Simulation summary

TiTcSn4 in I4/mcm
functional: r²SCAN
density: 8.09 g/cm³
energy above competing phases: 14 meV/atom
cohesive energy: 4.17 eV/atom
states at Fermi level: 0.13 per eV per atom

cubic RhV6Si in Pm-3
functional: r2SCAN+rVV10
formation energy: -0.42 eV/atom

orthorhombic Bi2SeS2 in Pnma
functional: r2SCAN+rVV10
net magnetic moment: 0.00 μB/atom

cubic Rh2Y in Fd-3m
functional: r²SCAN
shear modulus: 66 GPa
Young's modulus: 175 GPa

orthorhombic TiCuTlSe3 in Cmcm
functional: HSE
volume: 22.6 Å³/atom

CePt3B in P4mm
functional: r²SCAN
density: 14.89 g/cm³
energy above competing phases: -68 meV/atom
cohesive energy: 6.41 eV/atom
states at Fermi level: 0.48 per eV per atom

orthorhombic AlCuSeS in I2_12_12_1
functional: r²SCAN
calculated Kane energy of the transition across the least direct gap: 1.14 eV

orthorhombic Sn5Pd3Y2 in Cmc2_1
functional: r²SCAN
volume: 22.0 Å³/atom

orthorhombic HgGeN2 in Pna2_1
functional: r2SCANh
net magnetic moment: 0.00 μB/atom

orthorhombic In3Mg5(110) slab in Cmmm
functional: r2SCAN+rVV10
work function: 3.85 eV

monoclinic Sc3Se3S(31-1) slab in Cm
functional: r²SCAN
surface energy: 0.49 J/m2

Ag3Hg2In3Te8 in P-4
functional: HSE
lattice thermal conductivity along a at 300 K by the Boltzmann equation in HSE06: 1.30 W/(m K)
lattice thermal conductivity along b at 300 K by the Boltzmann equation in HSE06: 1.30 W/(m K)
lattice thermal conductivity along c at 300 K by the Boltzmann equation in HSE06: 1.15 W/(m K)
free path beyond which half of the heat is carried at 300 K by the Boltzmann equation in HSE06: 109.5 nm
mean lattice thermal conductivity with one isotope of each element at 300 K by the Boltzmann equation in HSE06: 1.25 W/(m K)
share of the heat-carrying phonons' scattering that is by four-phonon collisions at 300 K by the Boltzmann equation in HSE06: 27.0 %

Ag2ZnSnTe4 in I-4
functional: MPB, on r2SCAN with the gap of HSE06
shortest wavelength at which a waveguide's dispersion is anomalous: 1748 nm

tetragonal Zn2Pd2Ba in I4/mmm
functional: r²SCAN
bulk modulus: 69 GPa

MgGeP2 in I-42d
functional: a fit to the RPA's screening (on r2SCAN's bands)
inverse range of the screening: 1.19 Å⁻¹

orthorhombic Ho4BS3 in Cmmm
functional: anisotropic Eliashberg theory in r2SCAN
superconducting temperature by anisotropic Eliashberg theory in r2SCAN, with any correction for spin-orbit coupling: 0.0 K